Computed values

CuCo8Zr3 (R3m) | r2SCAN, with independent particles | extinction coefficient κ of the film at a wavelength of 193 nm 2.24 | film n at 193 nm 1.15 | thickness for OD 3 at 193 nm 50 nm
CuMgAs (P4/nmm) | r2SCAN with the gap of HSE06, with independent particles | extinction coefficient κ of the film at a wavelength of 193 nm 2.66 | film n at 193 nm 1.59
Ga2Si (I41/amd) | r2SCAN, with independent particles | extinction coefficient κ of the film at a wavelength of 193 nm 2.38 | film n at 193 nm 0.12
Sn5Pd3Na2 (Cmc21) | r2SCAN, with independent particles | extinction coefficient κ of the film at a wavelength of 193 nm 1.78 | film n at 193 nm 1.07 | thickness for OD 3 at 193 nm 63 nm
μ-Fe7Nb6 | r2SCAN, with independent particles | extinction coefficient κ of the film at a wavelength of 193 nm 2.45 | film n at 193 nm 1.05
Ni3Cu2Se8 (C2/m) | r2SCAN, with independent particles | extinction coefficient κ of the film at a wavelength of 193 nm 1.19 | film n at 193 nm 1.94
NaC10NF14 (P-1) | r2SCAN with the gap of HSE06, with independent particles | extinction coefficient κ of the film at a wavelength of 193 nm 0.95 | film n at 193 nm 1.45
Al9Fe3Na (C2/m) | r2SCAN, with independent particles | extinction coefficient κ of the film at a wavelength of 193 nm 2.46 | film n at 193 nm 0.84
Er2Li2B2TeO10 (P21/c) | r2SCAN with the gap of HSE06, with independent particles | extinction coefficient κ of the film at a wavelength of 193 nm 0.19 | film n at 193 nm 2.05
SnZnPr (Pnma) | r2SCAN, with independent particles | extinction coefficient κ of the film at a wavelength of 193 nm 2.24 | film n at 193 nm 0.91 | thickness for OD 3 at 193 nm 50 nm
Tc5Si (C2/m) | r2SCAN, with independent particles | extinction coefficient κ of the film at a wavelength of 193 nm 2.58 | film n at 193 nm 1.11 | thickness for OD 3 at 193 nm 43 nm
GaCdBO4 (I-4) | r2SCAN with the gap of HSE06, with independent particles | extinction coefficient κ of the film at a wavelength of 193 nm 0.30 | film n at 193 nm 2.02
AlGeTe (R-3m) | r2SCAN with the gap of HSE06, with independent particles | extinction coefficient κ of the film at a wavelength of 193 nm 2.68 | film n at 193 nm 1.36
In2MgSr (Pnma) | r2SCAN+rVV10, with independent particles | extinction coefficient κ of the film at a wavelength of 193 nm 1.57 | film n at 193 nm 0.59 | thickness for OD 3 at 193 nm 75 nm
Sc2NiAs (Amm2) | r2SCAN+rVV10, with independent particles | extinction coefficient κ of the film at a wavelength of 193 nm 1.89 | film n at 193 nm 1.68
Ag5Ba12K (Immm) | r2SCAN, with independent particles | extinction coefficient κ of the film at a wavelength of 193 nm 0.90 | film n at 193 nm 0.74